First-principles data

## V2GaC (vanadium gallium carbide) (P6_3/mmc, hexagonal), (10-10) slab, 10.0 Å thick film
r²SCAN+SOC results
DOS within ~0.2 eV of E_F: 0.730 states/eV per atom

## SrHOI (P6_3mc, hexagonal)
DFT-HSE06 results
calculated widest gap in the density of states around E_F: 4.598 eV
calculated HOMO-LUMO gap: 4.598 eV

## CaBi2SnO6 (calcium bismuth tin oxide) (R3, rhombohedral), neutral point defect V_O (3-fold site), 40-atom host supercell
TASK results
calculated widest gap in the density of states around E_F: 2.774 eV
calculated HOMO-LUMO gap: 2.774 eV

## MgCrO3 (magnesium chromium oxide) (R-3, rhombohedral), point defect Sc_Cr, substituted fraction x = 1/8
DFT-r2SCAN results
DOS within ~0.4 eV of E_F: 0.338 states/eV per atom
spin polarization near E_F: 100 %
net spin magnetization integrated over the cell: 13 μ_B
maximum local spin moment: 1.872 μ_B

## Mg3Y3PtCuZn (P3), neutral Pt-on-Mg antisite, 27-atom cell, from the pure elements
WC results
remark: doubtful: it includes the strain energy of another functional's geometry
defect formation energy: -1.2 eV

## Ba-Sr-Mg-Pd compound BaSrMgPd (R3m, rhombohedral)
AM05 results
remark: without LO-TO splitting
highest-frequency Γ mode without LO–TO splitting: 266 cm⁻¹

## SnGeS3 (P2_1/c, monoclinic), 2D sheet, 1 monolayer
DFT-HSE06 results
VBM depth below vacuum: 6.1 eV

## LaO2 (Immm), (100) surface, 11.1 Å film
HSE12+SOC results
conduction band minimum below the vacuum level: 1.8 eV

## Ru, point defect Mn_Ru, substituted fraction x = 1/36
SevenNet-0 (machine-learned potential) results
substitutional energy: 0.0 eV

## WPt2 (Cmcm), (001) surface, 11.3 Å film
DFT-HSE06 results
calculated band gap: 0.0 eV

## D019 Fe3Ga, point defect Cr_Fe, substituted fraction x = 1/18
DFT-PBEsol results
remark: doubtful
substitutional energy: 0.5 eV

## In5P2As2Sb (Cm, monoclinic)
HISS results
calculated band gap: 0.8 eV